First-principles data

Compound, Symmetry, Method, Result
Cs3AgCo2Br8, "P-3m1, #164", r2SCAN+U+rVV10 shifted to the HSE06 gap, refractive index in the long-wavelength limit 1.79; optical dielectric constant 3.21; n(589 nm) 1.84; long-wavelength birefringence 0.033; birefringence at a wavelength of 589 nm 0.035; Abbe's number 25
CaRh4Sb2, "P42/mnm, #136", DFT (r2SCAN), hyperbolic bandwidth 0.00 eV; average interband dielectric loss factor ε″ over the 800–2500 nm band 33
Ba2In7Ga, "P-4m2, #115", DFT (r2SCAN), shortest In–In distance 2.84 Å; NN In–Ga separation 2.89 Å; NN Ba–In separation 3.79 Å
AcPdSb, "P63/mmc, #194", r2SCAN+rVV10, spectral reflectance R(λ) at 450 nm 35 %; spectral reflectance R(λ) at 550 nm 46 %; spectral reflectance R(λ) at 633 nm 50 %; spectral reflectance R(λ) at 650 nm 51 %
Sc3Au4Zn2, "C2/m, #12", DFT (r2SCAN), interband ε2 at 3 eV 11; interband ε2 at 5 eV 8.3
Y2ZrRh2, "Immm, #71", DFT (r2SCAN), interband ε2 at 0.5 eV 64; interband ε2 at 0.75 eV 65; interband ε2 at 1 eV 43; interband ε2 at 1.25 eV 30; interband ε2 at 1.5 eV 25; interband ε2 at 2 eV 21
C6H8BrN3O2, "P21/c, #14", r2SCAN+rVV10, average partial charge on carbon by Bader partitioning 0.45 e; average partial charge on hydrogen by Bader partitioning 0.10 e; average partial charge on oxygen by Bader partitioning -0.52 e; average partial charge on nitrogen by Bader partitioning -0.76 e; average partial charge on bromine by Bader partitioning -0.18 e
ScAu4Zn6, P-6m2, DFT (r2SCAN), spectral reflectance R(λ) at 450 nm 70 %; spectral reflectance R(λ) at 550 nm 72 %; spectral reflectance R(λ) at 633 nm 74 %; spectral reflectance R(λ) at 650 nm 74 %
Cd3PI2Br, Pm, r2SCAN+rVV10 shifted to the HSE06 gap, refractive index in the long-wavelength limit 2.24; optical dielectric constant 5.01; n(589 nm) 2.42; long-wavelength birefringence 0.015; birefringence at a wavelength of 589 nm 0.055; direct absorption onset at α = 1 μm⁻¹ 2.29 eV
NiPd4Ag2, "Cmmm, #65", DFT (r2SCAN), NN Ni–Pd separation 2.57 Å; shortest Ag–Ag distance 2.77 Å; shortest Pd–Pd distance 2.77 Å
TiNiRh2, "P4/mmm, #123", DFT (r2SCAN), net magnetic moment μ 0.00 Bohr magnetons per atom
Ca3Cd(CO3)4, R32, r2SCAN shifted to the HSE06 gap, refractive index perpendicular to the c axis at 589 nm 1.72; real part of the refractive index for E ∥ c at 589 nm 1.54
AgCoF3, "R-3c, #167", r2SCAN+U, energy separation to the next valence band of the same spin 0.00 eV
Mn2PdCuN, "P4/mmm, #123", DFT (r2SCAN), Drude plasma frequency 2.33 eV; √⟨v_F²⟩ 3.04 ×10⁵ m/s; product of electrical resistivity ρ and carrier mean free path λ 33.4 ×10⁻¹⁶ Ω m²; minimum plasma energy ħω_p 2.04 eV; largest principal value of ωp 2.46 eV; resistivity × MFP along the best axis 31.2 ×10⁻¹⁶ Ω m²
SrZnMnF6, "P312, #149", r2SCAN+U shifted to the HSE06 gap, refractive index in the long-wavelength limit 1.46; optical dielectric constant 2.12; n(589 nm) 1.46; long-wavelength birefringence 0.010; birefringence at a wavelength of 589 nm 0.011; Abbe's number 84
PdAg6Au2, "C2/m, #12", DFT (r2SCAN), average interband dielectric loss factor ε″ over the 800–2500 nm band 15
CuZnBr4, "I-4, #82", r2SCAN+rVV10 shifted to the HSE06 gap, refractive index perpendicular to the c axis at 589 nm 2.47; real part of the refractive index for E ∥ c at 589 nm 2.38
Ba3MoN4, "Pbca, #61", hybrid DFT (HSE06), calculated bandgap energy 2.80 eV
Ti3GaB4, "Pmmm, #47", DFT (r2SCAN), average interband dielectric loss factor ε″ over the 800–2500 nm band 35
V4ZnSnC2, P-6m2, DFT (r2SCAN), N(EF) 0.41 per eV per atom
RbNaPbF6, "P312, #149", DFT (r2SCAN), Na NQCC (absolute value) 1.05 MHz; highest NQR transition frequency for Na 0.526 MHz; zz component of the Pb electric-field-gradient tensor in its principal axis system 4.92 ×10²¹ V/m²; EFG asymmetry (Pb) 0.00; zz component of the F electric-field-gradient tensor in its principal axis system 13.0 ×10²¹ V/m²; EFG asymmetry (F) 0.06
DyPS4, "I41/acd, #142", DFT (r2SCAN), DOS effective mass md* of the conduction band 3.8 m_0; Nc at room temperature 1.9e+20 cm^-3; energy offset of the second conduction band from the first 0.00 eV; hole effective mass 1.6 m_0; hole DOS mass mdh 2.4 m_0; hole effective density of states (Nv) at room temperature 9.2e+19 cm^-3
V4GaGeN2, "P-6m2, #187", DFT (r2SCAN), ΔEf -0.83 eV/atom
MgCu2Si, "Cmcm, #63", DFT (r2SCAN), N(EF) 0.36 per eV per atom